1. HfZrO4 (HZO) (Pc), Ta(Hf) defect, polar orthorhombic phase, Hf and Zr in alternate (001) planes, charge -2, spin 1/2, about C1 symmetry, nucleus: Zr with 7 O at 2.04 to 2.25 Å, 3.4 Å from the atom with the most spin: HSE06 (remark: not checked against measurements; this charge is never the stable one) ⁹¹Zr quadrupole coupling constant C_Q 25.1 MHz, η 0.86
2. monoclinic zirconia, Sc(Zr)-V(O) associate, charge +2, spin 1/2, on the O site with 3 Zr at a mean 2.09 Å, about C1 symmetry, nucleus: Zr with 6 O at 2.03 to 2.26 Å, 3.61 Å from the atom with the most spin: HSE06 (remark: the sign means little, as η is near 1) ⁹¹Zr quadrupole coupling constant C_Q 45.8 MHz, η 0.95
3. zircon (ZrSiO4), Al(Si)-P(Si) associate, charge +1, spin 1/2, about Cs symmetry, nucleus: Zr with 8 O at 2.12 to 2.34 Å, 2.34 Å from the atom with the most spin: HSE06 ⁹¹Zr quadrupole coupling constant C_Q -20.8 MHz, η 0.50, integrated spin magnetization in the atom's Voronoi volume -0.011 electrons, PAW-sphere s spin population of the atom -0.001 electrons, spin-up minus spin-down p occupation in the atom's PAW sphere -0.001 electrons, integrated d spin density inside the atomic PAW sphere -0.007 electrons
4. α-alumina, Ge(Al)-Zr(Al) associate, charge +1, spin 1/2, about C3 symmetry, nucleus: Zr with 6 O at 2.04 to 2.08 Å, part of the defect, 2.74 Å from the atom with the most spin: HSE06 (remark: this charge is never the stable one) ⁹¹Zr quadrupole coupling constant C_Q -23.0 MHz, η 0.00, integrated spin magnetization in the atom's Voronoi volume 0.055 electrons, PAW-sphere s spin population of the atom 0.002 electrons, spin-up minus spin-down p occupation in the atom's PAW sphere -0.001 electrons, integrated d spin density inside the atomic PAW sphere 0.035 electrons
5. monoclinic hafnium oxide (P21/c), W(Hf)-Zr(Hf) associate, charge 0, spin 1, about C1 symmetry, nucleus: Zr with 7 O at 2.04 to 2.27 Å, part of the defect, 3.91 Å from the atom with the most spin: HSE06 (remark: not checked against measurements) ⁹¹Zr quadrupole coupling constant C_Q -26.6 MHz, η 0.11
6. hexagonal lanthanum oxide, F(O)-Zr(La) associate, charge -1, spin 1/2, on the O site with 6 La at a mean 2.73 Å, about C1 symmetry, nucleus: Zr with 5 O at 2.05 to 2.20 Å, part of the defect, 4.22 Å from the atom with the most spin: DD-PBE0 on HSE06 geometries (remark: the cell is far too small for this state) ⁹¹Zr quadrupole coupling constant C_Q -70.8 MHz, integrated spin magnetization in the atom's Voronoi volume 0.001 electrons
7. AlN (aluminum nitride), Zn(Al)-Zr(Al) associate, charge +1, spin 1/2, about Cs symmetry, nucleus: Zr with 5 N at 2.03 to 2.93 Å, part of the defect, 4.98 Å from the atom with the most spin: PBEsol on HSE06 geometries ⁹¹Zr quadrupole coupling constant C_Q -15.4 MHz, integrated spin magnetization in the atom's Voronoi volume 0.006 electrons